Computed values

We ran r2SCAN on orthorhombic La$_2$In (Pnma) and found that its μ$_{0M}$ is 0.10 T and its spin polarization at E$_F$ is 51 %.
We ran r2SCAN on RhPdPt14 (Amm2) and found that its μ$_{0M}$ is 0.31 T and its spin polarization at E$_F$ is -10 %.
We ran r2SCAN+U on monoclinic Sr$_2$Cr(CO$_3$)F$_5$ (P2$_1$/c) and found that its μ$_{0M}$ is 0.22 T.
We ran r2SCAN+U on FeIrO4 (P2/c) and found that its μ$_{0M}$ is 0.58 T and its spin polarization at E$_F$ is 74 %.
When cubic BiMn$_6$O$_8$(PO$_4$) (F$\bar{4}$3m) is calculated with r2SCAN+U, the μ$_{0M}$ is 1.33 T and the spin polarization at E$_F$ is 100 %.
We ran r2SCAN on orthorhombic Y$_2$Co$_5$B$_4$ (Fmmm) and found that its μ$_{0M}$ is 0.047 T and its spin polarization at E$_F$ is 38 %.
When tetragonal MgPd$_{14}$Pt (P4/mmm) is calculated with r2SCAN, the μ$_{0M}$ is 0.23 T and the spin polarization at E$_F$ is -49 %.
We ran r2SCAN on monoclinic KEu$_2$F$_8$ (C2/m) and found that its μ$_{0M}$ is 0.80 T and its spin polarization at E$_F$ is 100 %.
We ran r2SCAN on orthorhombic V$_4$ZnGa$_3$ (Pmna) and found that its μ$_{0M}$ is 0.048 T and its spin polarization at E$_F$ is 2 %.
We ran r2SCAN on tetragonal V$_5$CoIr$_4$ (P4/mmm) and found that its μ$_{0M}$ is 0.16 T and its spin polarization at E$_F$ is 14 %.
When monoclinic NaPb$_2$MnCl$_8$ (P2/m) is calculated with r2SCAN+U+rVV10, the μ$_{0M}$ is 0.14 T and the spin polarization at E$_F$ is 94 %.
We ran r2SCAN on Sc6AuSb2 (P-62m) and found that its μ$_{0M}$ is 0.30 T and its spin polarization at E$_F$ is 40 %.
When cubic TiMnCo$_4$ (F$\bar{4}$3m) is calculated with r2SCAN, the μ$_{0M}$ is 1.46 T and the spin polarization at E$_F$ is -58 %.
We ran r2SCAN on orthorhombic Fe$_2$Ga (Pnma) and found that its μ$_{0M}$ is 1.56 T and its spin polarization at E$_F$ is -14 %.
We ran r2SCAN+U on cubic CePu$_2$O$_4$ (Fd$\bar{3}$m) and found that its μ$_{0M}$ is 1.12 T and its spin polarization at E$_F$ is 96 %.
We ran r2SCAN+rVV10 on Rb2CeU2S6 (C2/m) and found that its μ$_{0M}$ is 0.20 T and its spin polarization at E$_F$ is 100 %.
When tetragonal WCrIr$_6$ (P4/mmm) is calculated with r2SCAN, the μ$_{0M}$ is 0.22 T and the spin polarization at E$_F$ is 46 %.
We ran r2SCAN on orthorhombic Na$_2$PbNpF$_8$ (Pmmm) and found that its μ$_{0M}$ is 0.20 T.
When tetragonal Ni$_9$Al$_2$Sn (P4/mmm) is calculated with r2SCAN, the μ$_{0M}$ is 0.18 T and the spin polarization at E$_F$ is -65 %.
When trigonal NaTlNiF$_6$ (P$\bar{3}$1c) is calculated with r2SCAN+U, the μ$_{0M}$ is 0.19 T.
We ran r2SCAN on orthorhombic Ti$_6$FeCo$_5$ (Cmmm) and found that its μ$_{0M}$ is 0.33 T and its spin polarization at E$_F$ is 65 %.
We ran r2SCAN+U on K3Cu2FeCl9 (P-3m1) and found that its μ$_{0M}$ is 0.13 T and its spin polarization at E$_F$ is 100 %.
When rhombohedral Sc$_2$CrZrS$_6$ (R3) is calculated with r2SCAN, the μ$_{0M}$ is 0.23 T and the spin polarization at E$_F$ is 100 %.
When orthorhombic Na$_2$CaVO(PO$_4$)$_2$ (Pnma) is calculated with r2SCAN+U, the μ$_{0M}$ is 0.067 T.
When cubic CrNiRuGa (F$\bar{4}$3m) is calculated with r2SCAN, the μ$_{0M}$ is 0.69 T and the spin polarization at E$_F$ is 91 %.
We ran r2SCAN on monoclinic Li$_3$Pu$_2$HfSe$_6$ (C2/m) and found that its μ$_{0M}$ is 0.46 T and its spin polarization at E$_F$ is 100 %.
We ran r2SCAN on YMnSe3 (Pnma) and found that its μ$_{0M}$ is 0.43 T and its spin polarization at E$_F$ is 100 %.
When tetragonal BaSr$_2$In$_2$ (P4/mbm) is calculated with r2SCAN, the μ$_{0M}$ is 0.040 T and the spin polarization at E$_F$ is -4 %.
When tetragonal NbMn$_3$Rh$_4$ (P4/mmm) is calculated with r2SCAN, the μ$_{0M}$ is 1.42 T and the spin polarization at E$_F$ is 45 %.
When tetragonal Fe$_4$Zn (I4/m) is calculated with r2SCAN, the μ$_{0M}$ is 2.04 T and the spin polarization at E$_F$ is -48 %.
We ran r2SCAN+rVV10 on orthorhombic Y$_5$CoBi$_2$ (Pnma) and found that its μ$_{0M}$ is 0.017 T and its spin polarization at E$_F$ is -63 %.
When rhombohedral AgCu(SO$_4$)$_2$ (R$\bar{3}$) is calculated with r2SCAN, the μ$_{0M}$ is 0.17 T.